DFT results

formula & system & method & remark & result \\
\hline
gaseous Ru(acac)2(CO)2⁺ & doublet, cation of: bis(acetylacetonato)dicarbonylruthenium & ωB97X-D3(BJ) & - & minimum bond angle θ(O–Ru–O) 87 deg; largest O–Ru–O bond angle 178 deg \\
EtI adsorbed on Mo(110), with half a layer of O in threefold hollows (2×1) & coverage 0.89 per nm², intact & r2SCAN+rVV10 & - & shortest bond length between an I atom of the adsorbate and an Mo atom of the surface 2.95 angstrom; largest adsorption-induced change in I-C bond length 0.029 angstrom; largest change in C–C bond distance upon adsorption -0.005 angstrom; largest adsorption-induced change in C-H bond length 0.005 angstrom \\
hydroxylated rutile SnO2(110), with 4.7 terminal OH and 4.7 bridging OH per nm² & reaction SiMe3(NMe2) → SiC5H15N(H)* (in which the surface's O-H bond parts, with what it took from the surface in brackets; SiMe3(NMe2) = (dimethylamino)trimethylsilane), surface cell area 1.29 nm² & optB88-vdW//r2SCAN+rVV10 & not checked against measurements; sensitive to the slab's thickness & final-state energy with products adsorbed, relative to reactants at infinite separation -1.09 eV \\
In–Pb pair (neutral atoms, isolated) & lowest-lying state found, unrestricted orbitals & scalar-relativistic LDA & unlike r2SCAN's & twice the total spin projection (2S_z) at 2.2 Å 1 \\
corundum (aluminum oxide) & phosphorus on the aluminum site (P_Al), charge state -2, off-center P, free-carrier scattering neglected, defect concentration 1×10²⁰ cm⁻³ & PBEsol (partly with r2SCAN force constants) + T-matrix and Boltzmann transport & the same calculation in r2SCAN missed its lab check on dopants that give free carriers; the defect's scattering is probably a little low & average phonon-defect scattering rate at 2 THz due to force-constant changes only 2.4 ns⁻¹; average phonon-defect scattering rate at 3 THz due to force-constant changes only 13 ns⁻¹; average phonon-defect scattering rate at 4 THz due to force-constant changes only 130 ns⁻¹; average phonon-defect scattering rate at 6 THz due to force-constant changes only 270 ns⁻¹; average phonon-defect scattering rate at 8 THz due to force-constant changes only 230 ns⁻¹; average phonon-defect scattering rate at 12 THz due to force-constant changes only 240 ns⁻¹ \\
solution reaction HF + Si(OH)3(OSi(OSiH3)3) → SiF(OH)3 + Si(OH)(OSiH3)3 (solvent: water) & undissociated solutes at 1 mol L⁻¹ in pure water, no explicit solvent molecules & PBE0-D3(BJ)/SMD//B3LYP-D4 & checked against only a few measurements; the continuum hydrates HF too weakly & G(products) − G(reactants) at 25 °C -28.5 kJ mol⁻¹ \\
GaMe3 adsorbed on β-Si3N4(0001) with 6.0 F and 6.0 NH per nm² & molecular adsorption, coverage 0.67 nm⁻² & r2SCAN+rVV10 & - & adsorbate net charge from Bader analysis 0.02 e; change in vacuum level on adsorption 0.11 eV \\
Br atom adsorbed on the clean W(110) surface & adsorbate surface density 0.88 × 10¹⁸ m⁻² & r2SCAN+rVV10 & - & deformation energy of the surface 0.09 eV; adsorbate-surface interaction energy E_int at the adsorbed geometry -4.19 eV; ΔE_c,nl on adsorption (nonlocal dispersion term) -0.24 eV; change in zero-point energy upon adsorption 0.02 eV; highest harmonic wavenumber of the adsorbate 195 cm-1 \\
Hf0.5Zr0.5O2 (Pca2₁) doped with Ti at 6.25% of the cation sublattice & (111)-oriented film at -2% biaxial strain, single Hf15Zr15Ti2O64 special quasirandom structure, lowest unconstrained polarization-switching path found for 32 formula units & r²SCAN & not checked against measurements & transition-state energy for polarization switching, relative to the initial polar state 25.8 meV per formula unit \\
one P dopant at a first-layer Ru lattice site of the Ru(0001) slab & - & BEEF-vdW on rescaled rev-vdW-DF2 geometries & the same calculation in rev-vdW-DF2 missed its lab check on pure metals & substitution energy of P for Ru (P referenced to gas-phase PH3 minus 3/2 H2, Ru to solid Ru) -1.50 eV; energy of segregation from the corresponding site 4.2 Å deep to this site (negative if favorable) -1.87 eV \\
non-crystalline In–Ga–Zn oxide with [In]:[Ga]:[Zn] = 4:2:3 & In atom (bonded to 5 O; 3.70 Å from the defect) at interstitial H (charge -1; as a hydroxyl; nearest metals Ga at 2.3 Å, Zn at 2.5 Å, Zn at 2.5 Å, Zn at 2.5 Å and Ga at 2.6 Å) & r²SCAN & not checked against measurements; a learned potential made the glass; it may ionize in a larger cell; metals trap two of the electrons, and in HSE06 such forms are almost never as stable as charge +1; without the cell's charged background, about 0.2 eV higher per unit of positive charge; with the core hole its sign may differ & initial-state ΔBE(In 1s) vs. the In mean in the defect-free film -0.14 eV; change in the atom's initial-state In 1s binding energy on introducing the defect 0.11 eV \\
Mg–Tl pair (neutral atoms, isolated) & most stable electronic state found, E = 0 for the dissociated atoms & scalar-relativistic ωB97M-V & not checked against measurements; lacks spin-orbit coupling, which matters here & interatomic potential energy U(r) at r = 0.9 Å 199.3 eV; interatomic potential energy U(r) at r = 1 Å 128.4 eV; interatomic potential energy U(r) at r = 1.1 Å 83.19 eV; interatomic potential energy U(r) at r = 1.2 Å 54.93 eV; interatomic potential energy U(r) at r = 1.3 Å 37.03 eV; interatomic potential energy U(r) at r = 1.4 Å 25.46 eV \\